Formula  Case  Method  Remark  Hf 4f7/2 core-level binding energy (CLBE, from the surface's pre-adsorption vacuum level, aligned to one measured peak) [eV]
hydroxylated monoclinic HfO2(-111), with 2.3 terminal OH and 2.3 bridging OH per nm²  Hf atom (in H2HfO2; bonded to 2 O, and to 2 O of the surface) of the adsorbed product of the step O-H* + O-Hf(OH)3* → (O)2Hf(OH)2* + H2O (earlier: HfCl4 binds at O-H and loses Cl as HCl, then H2O replaces the grafted group's Cl with OH, releasing HCl (three times)), coverage 0.76 per nm²  HSE06 ΔSCF on r2SCAN+rVV10 geometries  its lab check passed, but had no case like this; its calibration, in a metal, may not carry over; the product may have lower forms; less sure for a transition metal in a compound  21.63
amorphous SiO2 with 4.1 OH per nm²  Hf atom (bonded to 4 F, and to 2 O of the surface) of intact adsorbed HfF4, coverage 0.69 per nm²  PBEsol ΔSCF on r2SCAN+rVV10 geometries  its lab check passed, but had no case like this; one small patch, and a learned potential made the glass; the surface is metastable, as it has a lower form; its calibration, in a metal, may not carry over; less sure for a transition metal in a compound  22.84